First-principles data

With r2SCAN+rVV10, we obtain for the reaction In-O + H2S → In-SH + H-O of one molecule with one In-O bond in InGaZnO4 in the amorphous state (at one 2.19 Å bond picked as typical, with the attacked In bonded to 6 O, and the leaving O to 4 In at angles of 108°, 112° and 139° to the bond, with the molecule beside it, before it reacts) (remark: a learned potential made the glass; other bonds change too) a Bader charge on the attacked In atom of 1.95 e, a Bader charge of the leaving oxygen of -1.27 e, a q_Bader(S of the molecule) of -0.12 e and a net atomic charge of the transferred H from Bader analysis of 0.15 e.